DFT results

r2SCAN ΔSCF on r2SCAN+rVV10 geometries predicts that a C atom (in C13H17HfO; bonded to 3 H and C; one of 2 alike) of the adsorbed product of the step O-H* + Hf(MeCp)2Me(OMe) → O-Hf(MeCp)2(OMe)* + CH4 on hydroxylated m-HfO₂(1̄11) with terminal and bridging OH coverages of 2.3 and 2.3 nm⁻² (adsorbed at an areal density of 0.76/nm²) (remark: not checked against measurements; the product may have lower forms) has a core-level C 1s binding-energy shift (relative to C bonded to 3 H and C in gaseous Hf(MeCp)2Me(OMe)) of -0.24 eV.
HSE06 ΔSCF on r2SCAN+rVV10 geometries predicts that a C atom (in a molecule with no bond to the surface; bonded to H, O and C) of intact adsorbed butanal on SiO₂(101) (α-cristobalite, OSiMe3: 2.4 nm⁻², OH: 2.4 nm⁻²) (adsorbed at an areal density of 0.61/nm²) (remark: not checked against measurements; one of several forms of this termination; at best metastable, as a reacted form is lower; less sure, as electrons probably drifted into a level that the hole pulls down) has a core-level C 1s binding-energy shift (relative to C bonded to H, O and C in gaseous butanal) of -0.82 eV.